Calculated properties

Calculations on a F-for-O substitution (site 3 of 3) in orthorhombic titanium dioxide (TiO₂) (space group C222₁) (1 in 24) with DFT-PBEsol (remark: doubtful) yield a total spin moment per cell of 0.399 μB and a largest single-site spin moment (m_max) of 0.100 μB.
Calculations on a neutral N interstitial in Ge3N4 (space group P31c) (28-atom cell) with DFT-PBE yield a total spin moment per cell of 1 μB and a largest single-site spin moment (m_max) of 0.428 μB.
With DFT-PBEsol, we obtain for a neutral P self-interstitial in trigonal GaAl₅P₃As₃ (space group P3m1) (48-atom cell) (remark: doubtful: two programs disagree under PBEsol) a total spin moment per cell of 0.996 μB.
Calculations on a neutral vacant P site (site 3 of 5) in monoclinic ordered In₀.₂Ga₀.₈P (space group Cm) (30-atom cell) with DFT-PBEsol (remark: doubtful) yield a total spin moment per cell of 0.112 μB and a largest single-site spin moment (m_max) of 0.015 μB.
Calculations on a Mo-for-Al substitution (site 2 of 2) in rhombohedral ordered AlIn₀.₅Ga₀.₅O₃ (space group R3) (1 in 8) with r2SCAN+rVV10 yield a total spin moment per cell of 3 μB and a largest single-site spin moment (m_max) of 1.641 μB.
Calculations on a neutral vacant S site (site 1 of 3) in monoclinic ordered Hf₀.₇₅Ti₀.₂₅S₂ (space group P2/m) (24-atom cell) with r2SCAN+D3(BJ) yield a total spin moment per cell of 2.002 μB and a largest single-site spin moment (m_max) of 0.697 μB.
With r2SCAN+rVV10, we obtain for a Br-for-Se substitution (site 2 of 3) in trigonal HfSnSSe₃ (space group P3m1) (8.33% Br) (remark: doubtful) a total spin moment per cell of 0.334 μB and a largest single-site spin moment (m_max) of 0.059 μB.
With DFT-PBEsol, we obtain for a K-for-Sr substitution in hexagonal SrBe₃O₄ (space group P-62c) (1 in 6) (remark: doubtful: the moment doesn't fit the electron count, so bands are partly filled on this k-mesh) a total spin moment per cell of 0.852 μB and a largest single-site spin moment (m_max) of 0.104 μB.
Calculations on a neutral Zn self-interstitial in monoclinic MnZnS₂ (space group Cm) (32-atom cell) with DFT-PBE yield a total spin moment per cell of 2 μB and a largest single-site spin moment (m_max) of 3.898 μB.
Calculations on a Br-for-I substitution (next to 3 Mn) in rhombohedral PbMnI₄ (space group R-3m) (1 in 16) with r2SCAN+rVV10 yield a total spin moment per cell of 20 μB and a largest single-site spin moment (m_max) of 4.574 μB.
With DFT-r2SCAN, we obtain for a Zn-for-Sc substitution (site 2 of 2) in tetragonal CdSc₂S₄ (space group I-4) (1 in 10) a total spin moment per cell of 1 μB and a largest single-site spin moment (m_max) of 0.102 μB.
Calculations on a Te-for-Br substitution in tetragonal ordered CsI₀.₅Br₀.₅ (space group P4/mmm) (1 in 8) with r2SCAN+D4 yield a total spin moment per cell of 1 μB and a largest single-site spin moment (m_max) of 0.453 μB.
With DFT-PBEsol, we obtain for a neutral La vacancy in LaYAl2O6 (space group R32) (40-atom cell) a total spin moment per cell of 2.998 μB and a largest single-site spin moment (m_max) of 0.270 μB.
Calculations on an As-for-S substitution (next to 3 W) in hexagonal ordered W₀.₅Mo₀.₅S₂ (space group P-6m2) (under -3% of biaxial strain in the (0001) plane, 6.25% As) with PBE+D3(BJ) (remark: doubtful) yield a total spin moment per cell of 0.250 μB and a largest single-site spin moment (m_max) of 0.030 μB.
Calculations on a neutral vacant Cd site in orthorhombic ordered Mg₀.₅CdZn₀.₅SO (space group Amm2) (32-atom cell) with DFT-r2SCAN yield a total spin moment per cell of 2 μB and a largest single-site spin moment (m_max) of 0.276 μB.
With DFT-PBE, we obtain for P substituting for Te in a sheet of In2TeSe (11.1% P) a total spin moment per cell of 1 μB and a largest single-site spin moment (m_max) of 0.161 μB.
With DFT-PBE, we obtain for Pd substituting for Co in B2 CoFe (space group Pm-3m) (25% Pd) a total spin moment per cell of 17 μB and a largest single-site spin moment (m_max) of 2.846 μB.
Calculations on Bi substituting for Te (site 1 of 4) in WMoS2Te2 (space group P3m1) (1 in 12) with DFT-PBE (remark: doubtful) yield a total spin moment per cell of 0.000 μB and a largest single-site spin moment (m_max) of 0.000 μB.
With DFT-r2SCAN, we obtain for a neutral vacant N site (site 1 of 8) in triclinic Hf₂ZrSi₃N₈ (space group P1) (28-atom cell) a total spin moment per cell of 1 μB and a largest single-site spin moment (m_max) of 0.059 μB.
Calculations on a Cd-for-Li substitution in tetragonal LiRhO₂ (space group I4₁/amd) (1 in 8) with DFT-HSE06 (remark: doubtful) yield a total spin moment per cell of 0.000 μB and a largest single-site spin moment (m_max) of 0.000 μB.
With DFT-PBEsol, we obtain for a Cr-for-Mn substitution (site 2 of 2) in monoclinic Ca₂Mn₃O₈ (space group C2/m) (1 in 6) a total spin moment per cell of 17 μB and a largest single-site spin moment (m_max) of 2.430 μB.
Calculations on a neutral O vacancy (site 5 of 6) in Ba2SrTi3O9 (space group P4mm) (30-atom cell) with vdW-DF-C09 (remark: doubtful: the moment doesn't fit the electron count, so bands are partly filled on this k-mesh) yield a total spin moment per cell of 1.616 μB and a largest single-site spin moment (m_max) of 0.491 μB.
Calculations on a Ga-for-Cd substitution in trigonal Cd₂ZnCl₆ (space group P-3m1) (12.5% Ga) with DFT (LDA) (remark: doubtful: the moment doesn't fit the electron count, so bands are partly filled on this k-mesh) yield a total spin moment per cell of 0.606 μB and a largest single-site spin moment (m_max) of 0.197 μB.
With PBE+D3(BJ), we obtain for a Hg-for-Ga substitution in trigonal ordered CuIn₀.₅Ga₀.₅O₂ (space group P-3m1) (1 in 4) a total spin moment per cell of 1.008 μB and a largest single-site spin moment (m_max) of 0.095 μB.
Calculations on N substituting for O (site 4 of 4) in SrPbTi2O6 (space group Pmm2) (16.7% N) with DFT (LDA) (remark: doubtful: the moment doesn't fit the electron count, so bands are partly filled on this k-mesh) yield a total spin moment per cell of 0.809 μB and a largest single-site spin moment (m_max) of 0.214 μB.
With HSE06+D4, we obtain for a Ga-for-Zn substitution in trigonal ordered Cd₀.₇₅Zn₀.₂₅Se₀.₅Te₀.₅ (space group P3m1) (1 in 4) (remark: doubtful) a total spin moment per cell of 0.500 μB and a largest single-site spin moment (m_max) of 0.119 μB.
With DFT-PBE, we obtain for a neutral Cu vacancy in Ba2CuScO4 (space group P4/mmm) (32-atom cell) a total spin moment per cell of 0.956 μB and a largest single-site spin moment (m_max) of 0.182 μB.
With DFT-PBEsol, we obtain for a neutral As vacancy in Al3P2As (space group P3m1) (24-atom cell) (remark: doubtful: the moment doesn't fit the electron count, so bands are partly filled on this k-mesh) a total spin moment per cell of 0.778 μB and a largest single-site spin moment (m_max) of 0.173 μB.
With r2SCAN+rVV10, we obtain for a neutral vacant Ga site (6-fold site) in monoclinic gallium oxide (30-atom cell) a total spin moment per cell of 3 μB and a largest single-site spin moment (m_max) of 0.684 μB.
With r2SCAN+rVV10, we obtain for a vanadium-for-Ti substitution in orthorhombic titanium orthosilicate (TiSiO₄) (space group Cmmm) (1 in 4) a total spin moment per cell of 1 μB and a largest single-site spin moment (m_max) of 0.894 μB.
Calculations on an As-for-Se substitution in monoclinic ordered PbS₀.₅Se₀.₅ (space group Pm) (25% As) with DFT-HSE06 (remark: doubtful) yield a total spin moment per cell of 0.047 μB and a largest single-site spin moment (m_max) of 0.009 μB.
Calculations on a neutral S-on-Br antisite in demicheleite-(Br) (BiSBr) (space group Pnma) (24-atom cell) with PBE+D3(BJ) yield a total spin moment per cell of 0.999 μB and a largest single-site spin moment (m_max) of 0.410 μB.